DFT results

We ran r²SCAN+rVV10//rev-vdW-DF2 on the reaction SiHCl2* → SiHCl* + Cl* on Mo(321) (remark: not checked against measurements) and found that its ΔE_rxn (species adsorbed separately) is -1.17 eV. We ran optB88-vdW//rev-vdW-DF2 on the dissociation of SiI2N(C(CH3)(NCH3))(CH3)* into SiIN(C(CH3)(NCH3))(CH3)* and I* on the Si-terminated (011) surface of MnP-type RhSi (axes b < a < c) (remark: not checked against measurements) and found that its ΔE_rxn (species adsorbed separately) is -0.63 eV. We ran optB88-vdW//rev-vdW-DF2 on the elementary step N2H4* → 2NH2* on the W(110) surface (remark: not checked against measurements) and found that its ΔE_rxn (species adsorbed separately) is -2.80 eV. When the reaction O-H* + Si2Cl6 → O-Si(SiCl3)Cl2* + HCl (first ligand exchange; SiCl3 = trichlorosilyl) on amorphous InGaZnO4 with 6.9 OH per nm² (1.16 nm² cell) is calculated with ωB97M-V//r²SCAN+rVV10 (remark: not checked against measurements; one patch of a glass that a learned potential made), the reaction energy from separated reactants to separated products is -0.93 eV, the reaction energy ΔE, separated reactants → separated products, at the most favorable site found is -1.19 eV, the energy of the adsorbed products relative to the separated reactants, before desorption is -1.36 eV and the desorption energy of the gas-phase product is 0.42 eV. We ran rev-vdW-DF2 on the reaction Ir(MeCp)(cod)* → Ir(cod)* + (MeCp)* on Ir(211) (cod: 1,5-cyclooctadiene) (remark: this method puts whole depositions too far uphill) and found that its ΔE_rxn (species adsorbed separately) is -1.59 eV. When the reaction Si-N + NH3 → Si-NH2 + H-N of one molecule with one Si-N bond in amorphous SiN:H network in which H makes up 20% of the atoms (Si44N62H26 cell) (lowest value found among bonds of this type) is calculated with rev-vdW-DF2 on r²SCAN+rVV10 geometries (remark: the same calculation in r2SCAN+rVV10 missed its lab check on reaction energies; the glass is a bond-switching model; includes a lasting rearrangement of the glass), the ΔrE relative to the infinitely separated molecule and glass, negative if exoergic is -0.75 eV. We ran optB88-vdW//rev-vdW-DF2 on the reaction SiHSiH* → 2 SiH* on Ru(10-11) (remark: not checked against measurements; an adsorbate has partly split) and found that its ΔE_rxn (species adsorbed separately) is -0.07 eV. We ran optB88-vdW//r²SCAN+rVV10 on the reaction O-H* + Mo(NtBu)2(NMe2)2 → O-Mo(NtBu)2(NMe2)* + HNMe2 (Mo(NtBu)2(NMe2)2 = bis(tert-butylimido)bis(dimethylamido)molybdenum) at a full inhibitor layer of acetic acid (bound by AcOH + OH* → C2H3O2* + H2O; 3.4 per nm²) on amorphous SiO2 with 4.1 OH per 100 Å² of surface (lateral cell area: 1.45 nm²) (remark: not checked against measurements; one patch of a glass that a learned potential made; the slab has a lower form) and found that its reaction energy from the separated reactants to the adsorbed products is -0.64 eV. We ran rev-vdW-DF2 on the reaction Ni(tmeda)Cl2* → Ni(CH3N(CH2)CH2CH2N(CH3)CH3)Cl2* + H* on Al/Ni-terminated NiAl(110) (tmeda: tetramethylethylenediamine) (remark: this method puts whole depositions too far uphill) and found that its ΔE_rxn (species adsorbed separately) is -0.27 eV. We ran rev-vdW-DF2 on the reaction PF3* → PF2* + F* on Si-terminated IrSi(011) (axes b < a < c) (remark: not checked against measurements) and found that its ΔE_rxn (species adsorbed separately) is -1.17 eV. We ran optB88-vdW//r²SCAN+rVV10 on the reaction [C3H4F3S]* + MoO2Cl2 → Cl* + [C3H4F3S]MoO2Cl at a full inhibitor layer of CF3C2H4SH (bound by CF3C2H4SH + OH* → C3H4SF3* + H2O; 2.7 per nm²) on amorphous Al2O3 with 7.2 OH per 100 Å² of surface (lateral cell area: 1.11 nm²) (remark: not checked against measurements; one patch of a glass that a learned potential made; the slab has a lower form) and found that its reaction energy from the separated reactants to the separated products is 0.12 eV. We ran RPBE//rev-vdW-DF2 on the reaction AlH(N(CH3)2)2* → Al(N(CH3)2)2* + H* on Al/Sc-terminated Al3Sc(111) (remark: this method puts whole depositions too far uphill) and found that its ΔE_rxn (species adsorbed separately) is -0.17 eV. We ran rev-vdW-DF2//r²SCAN+rVV10 on the reaction O-H* + Ru(EtCp)(dmpd) → O-Ru(EtCp)* + Hdmpd (Ru(EtCp)(dmpd) = (2,4-dimethylpentadienyl)(ethylcyclopentadienyl)ruthenium) on OH/NH-covered β-Si3N4(0001), with 6.0 OH nm⁻² and 6.0 NH nm⁻² (lateral cell area: 1.50 nm²) (remark: not checked against measurements; the slab has a lower form) and found that its reaction energy from the separated reactants to the adsorbed products is -0.26 eV, its reaction energy from the separated reactants to the separated products is 1.22 eV and its E_des of the gaseous product is 1.48 eV. We ran RPBE//rev-vdW-DF2 on AlH3(a) → AlH2(a) + H(a) on the Al-terminated (110) face of Al3Ti (remark: this method puts whole depositions too far uphill) and found that its ΔE_rxn (species adsorbed separately) is 0.13 eV. When the reaction AsH2* + H* → AsH* + H2(g) (elimination from an adsorbed fragment; the group's H leaves with the other site's H) at two neighbouring rebonded atoms at a step's foot (Si-AsH2 and Si-H) on stepped Si(001)-(2×1) with rebonded SB steps, H-terminated except at the reaction site (4.73 nm² slab cell) is calculated with HSE06-D3(BJ)//r²SCAN+rVV10 (remark: not checked against measurements), the reaction energy to separated products at the most favourable site found is 1.23 eV. We ran r²SCAN+rVV10//rev-vdW-DF2 on H2O* + I* → HI* + OH* on γ-TiAl(110) (Al termination) (remark: not checked against measurements; the slab's lower magnetic state isn't used) and found that its ΔE_rxn (species adsorbed separately) is 0.55 eV.